Simulation summary

Crystal	Case	Method	Remark	Result
amorphous-phase MgSiO3	reaction Si-O + HF → Si-F + H-O of one molecule with one Si-O bond, at a representative 1.61 Å Si–O bond, with the attacked Si coordinated by 4 O, and the leaving O by 2 Si and 1 Mg at 126° and 130° to that bond	r2SCAN on r2SCAN+rVV10 geometries	barely checked against measurements; a learned potential made the glass; other bonds change too; probably about 0.2 eV too low, to judge by coupled cluster on molecules; the search is unsure in glasses with a metal; the attacked bond doesn't fully break; a higher saddle may lie on the way	TS energy (relative to the isolated molecule and bare glass) 1.40 eV
rock salt AlN with Be on 12.5% of the cation sites and compensating vacancies on 4.17% of the N sites	stress-free, one quasi-random Al42Be6N46 cell	PBEsol	the same calculation in r2SCAN+rVV10 missed its lab check	energy referenced to the wurtzite polymorph 235.7 meV per formula unit
amorphous In-Ga-Zn-O (In:Ga:Zn = 2:1:1)	O atom (neighbours Ga at 1.84 Å (which has 4 O), Zn at 1.92 Å (4 O), In at 2.17 Å (6 O), In at 2.59 Å (5 O); 2.63 Å from the defect) at an O vacancy (charge 0; the missing O was bonded to 2 In and 1 Ga; nearest metals In at 1.6 Å, In at 1.8 Å, In at 2.7 Å, Ga at 2.8 Å and Ga at 3.4 Å)	r2SCAN ΔSCF	not checked against measurements; a learned potential made the glass	O 1s chemical shift in binding energy, referenced to the average of all O sites in the defect-free film 0.47 eV
Al/F co-substituted tetragonal ZrO2 of space group P42/nmc, with Al on 12.5% of cation sites and F on 6.25% of anion sites	fully relaxed Zr28Al4O60F4 supercell, one special quasi-random structure	PBEsol	not checked against measurements	calculated E_gap (counting any defect levels) 4.0 eV
rupture of the silicon–carbon bond of the low-k organosilicate model compound Si(CH3)2(OH)-CH3 by the F⁻ anion in an aqueous medium	explicit solvation by 3 extra waters, 1 molar etchant, direct channel, not via an adduct	B3LYP-D4/C-PCM	this method missed its lab check	free energy difference at 25 °C between the two points that fix the ωB97M-V barrier (upper minus lower) 194.8 kJ/mol
thermal ALD of IrAl on Al/Ir-terminated IrAl(110) from IrCl(CO)3, then Al(C2H5)3	doses: 10 Pa for 2 s then 100 Pa for 10 s, with 5 s purges	a mean-field microkinetic model on optB88-vdW//rev-vdW-DF2 (worse than guessing on published processes)	this model missed its lab check; growth from the precursor alone may be false; the model has no sink for the precursor's carbon, so any that stays limits growth; saturation is unsure, as dense layers rebuild the surface; no growth of IrAl, with solid C favoured; that may be false, as this functional puts deposition too far uphill; not yet steady	net growth per cycle of aluminum at a deposition temperature of 100 °C 0.00 atoms/nm²; net growth per cycle of iridium at a deposition temperature of 100 °C 0.12 atoms/nm²; net growth per cycle of aluminum at a deposition temperature of 300 °C 0.00 atoms/nm²; net growth per cycle of iridium at a deposition temperature of 300 °C 0.00 atoms/nm²; net growth per cycle of aluminum at a deposition temperature of 400 °C 0.010 atoms/nm²; net growth per cycle of iridium at a deposition temperature of 400 °C 0.010 atoms/nm²
a Si vacancy near the interface of HfO2 on Si(001)	8.5 Å into the Si from interface 1, the upper (001) face of Si against HfO2, at a site bonded to 4 Si	HSE06	one site in one model; this method missed its lab check	defect level (+1/0) above EV of silicon 0.26 eV; EC − Et (+1/0, Si) 0.86 eV; Et − Ev (+1/0), a-HfO2 2.53 eV; (+1/0) charge transition level below the CBM of amorphous HfO2 3.02 eV
oxidative addition RhCl(PF3)(g) + HCl(g) → RhHCl2(PF3)(g)	-	ωB97X-D3(BJ)	-	atomic charge of Rh in the first reactant from Hirshfeld population analysis 0.35 e; length of the chlorine–hydrogen bond that reacts in the second reactant 1.28 Å; Mayer bond order (MBO) of the reactive Cl–H bond in the second reactant 0.99; Hirshfeld atomic charge q(Cl) in the second reactant -0.13 e
fluorinated monoclinic HfO2(-111), with 18.3 F per nm²	ligand transfer F* + HI → I* + HF, which hands I to a top Hf atom (originally bonded to 5 F and 3 O), 1.31 nm² cell	RPBE//r2SCAN+rVV10	not checked against measurements; the starting site has a lower form; the surface is metastable, as it has a lower form	adsorption energy before reaction (negative if bound) 0.28 eV; energy change of reaction, separated reactants to products after desorption 0.86 eV; ΔE_rxn (separated reactants → adsorbed products, before desorption) 1.40 eV; reaction energy of the product desorption step -0.54 eV
amorphous SiO2	one CH4 molecule, at one cell's lowest site, centred 3.38 Å from the nearest atom of the undisturbed glass, closest contact H to O 2.82 Å, at rest	r2SCAN+rVV10	a learned potential made the glass	7th highest guest harmonic frequency in the frozen-host approximation 1320 cm^-1; 8th highest guest harmonic frequency in the frozen-host approximation 1310 cm^-1; 9th highest guest harmonic frequency in the frozen-host approximation 1310 cm^-1; 10th highest guest harmonic frequency in the frozen-host approximation 140 cm^-1; 11th highest guest harmonic frequency in the frozen-host approximation 130 cm^-1; 12th highest guest harmonic frequency in the frozen-host approximation 100 cm^-1
amorphous In-Zn oxide (In:Zn = 1:2)	In atom (bonded to 4 O and 1 H; to 5 O without the defect; 1.89 Å from the defect) at an O vacancy holding two H (charge +2; as one H on metal and a hydroxyl; the missing O was bonded to 2 In and 2 Zn; nearest metals Zn at 1.9 Å, In at 2.0 Å, In at 2.3 Å, Zn at 3.0 Å and Zn at 3.5 Å)	r2SCAN	such values missed their lab check, which had only other elements; a learned potential made the glass	¹¹⁵In NQCC (C_Q) -211 MHz; quadrupolar asymmetry parameter ηQ 0.70
gaseous InEtCl2⁺	doublet, cation of: dichloro(ethyl)indium	ωB97X-D3(BJ)	-	Hirshfeld atomic charge of In 0.82 e; Hirshfeld (stockholder) charge of the coordinated ethyl group 0.36 e; Hirshfeld atomic charge of each Cl -0.09 e; Hirshfeld spin density on In 0.14; Hirshfeld ρ_spin(C₂H₅) 0.71; Hirshfeld ρs per Cl atom 0.07
decomposition of surface-bound CH3C(CH2)OH to surface-bound CH3C(CH)OH and hydrogen adatom on Ni(111)	-	r2SCAN+rVV10//rev-vdW-DF2	the same calculation in rev-vdW-DF2 missed its lab check	forward activation barrier from the adsorbed reactant 0.41 eV; apparent activation energy relative to the gas-phase reactant -0.87 eV
the aqueous oxidation of the Si-H bond of Si(SiH3)3-H (a cluster model of silicon) by HOCl	3 further explicit waters, etchant at 1 mol/L, one-step oxidation	ωB97M-V/C-PCM//B3LYP-D4	this method missed its lab check; B3LYP-D4 and ωB97M-V disagree, so the saddle may be misplaced	largest free energy barrier at 25 °C measured from the reactants or any preceding minimum 152.8 kJ/mol; log10 of the Eyring rate constant per bond (s⁻¹) at 25 °C and 1 M etchant -14.0
gaseous InH2F	name: fluorodihydridoindium	ωB97X-D3(BJ)	-	distance from the indium centre to a ligand hydrogen atom 1.698 Å; R_In–F 1.964 Å; F-In-H bond angle 111 degrees; θ_H-In-H 138 degrees
C-type Sc2O3	hydrogen interstitial (H_i), charge +1, C1 symmetry, local vibrational mode: the 3rd highest of 3, a bend or wag of H across its bond to O	HSE06 at r2SCAN's lattice	-	harmonic frequency 919 cm^-1